DFT results

We ran vdW-DF on gallium bismuth chloride (GaBiCl$_{6}$) (P312, No. 149) and found that its atomic volume is 29 A^3/atom.
When cesium rubidium gold bromide (Cs$_{3}$RbAuBr$_{3}$) (Amm2, No. 38) is calculated with PBEsol, the polycrystalline shear wave velocity is 1.147 km s⁻¹ and the θ$_{D}$ from the mean sound velocity is 107.3 K.
We ran LAK on Ga$_{4}$AsSb$_{3}$ (P3m1, No. 156) and found that its computed energy band gap is 0.0 eV. Measurements on GaAs0.25Sb0.75 (alloy, F-43m) find a band gap of 0.68 eV (polycrystal, 300 K, optical).
When the Ag-Al compound Ag$_{4}$Al (Immm, No. 71) (at 15 GPa) is calculated with HSE06, the electronic DOS in a window of about ±0.2 eV centered on the Fermi energy is 0.196 states/eV per atom.
We ran r2SCAN on tungsten phosphide (WP$_{2}$) (Cmc2$_{1}$, No. 36) (+6.75% shear strain between [010] and [100]) and found that its total EPC strength λ is 0.200 and its electron mean free path (EMFP) at 300 K is 15.21 nm.
We ran LDA on the Rh-Ti compound RhTi$_{3}$ (Pm$\bar{3}$m, No. 221) and found that its electronic DOS in a window of about ±0.2 eV centered on the Fermi energy is 1.794 states/eV per atom and its ⟨v$_{F}$⟩ is 2.667 10⁵ m/s.
When the Pd-Au-Zn compound Pd$_{2}$AuZn$_{3}$ (P4/mmm, No. 123) (+1% biaxial strain in the (001) plane) is calculated with r2SCAN, the atomic volume is 15 A^3/atom.
When Ge$_{3}$Si$_{3}$C$_{2}$ (Pmm2, No. 25) (at 3 GPa) is calculated with r2SCAN (remark: without LO-TO splitting), the maximum zone-center phonon frequency (no LO-TO splitting) is 650 cm⁻¹.
We ran PET-OMat-S (machine-learned potential) on AsCrF$_{6}$ (R$\bar{3}$, No. 148) and found that its atomic volume is 15 A^3/atom.
We ran PET-MAD-S 1.6 (machine-learned potential) on ZrGeO$_{4}$ (I4$_{1}$/a, No. 88) and found that its lowest optical-branch frequency at the BZ center (negative for an imaginary mode) is 164.5 cm⁻¹.
We ran MACE-MPA-0+D3(BJ) (machine-learned potential) on InGaSeTe (P3m1, No. 156) and found that its elastic constant C$_{44}$ is 8.19 GPa and its Poisson's ratio (Voigt–Reuss–Hill average) is 0.285.
We ran LDA on Zr2WS2Se4 (P3m1) and found that its electronic DOS in a window of about ±0.2 eV centered on the Fermi energy is 0.288 states/eV per atom.
We ran PET-MAD-S 1.6 (machine-learned potential) on barium strontium beryllium arsenide (BaSrBeAs$_{2}$) (Cm, No. 8) and found that its incompressibility is 40 GPa.
When Li4CaSb2 (R-3m) is calculated with PET-OMat-S+D3(BJ) (machine-learned potential), the G$_{H}$ is 29.40 GPa, the Young's modulus (Voigt–Reuss–Hill average) is 68.75 GPa, the elastic constant C$_{11}$ is 88.57 GPa, the elastic constant C$_{12}$ is 13.02 GPa, the elastic constant C$_{13}$ is 9.91 GPa and the elastic constant C$_{33}$ is 71.08 GPa.
We ran HSE06 on strontium magnesium silver silicide (SrMgAgSi$_{2}$) (I$\bar{4}$m2, No. 119) and found that its computed energy band gap is 0.0 eV.
When Pt2AuZn (Pmm2) is calculated with HSE12, the electronic DOS in a window of about ±0.2 eV centered on the Fermi energy is 0.267 states/eV per atom and the ⟨v$_{F}$⟩ is 9.900 10⁵ m/s.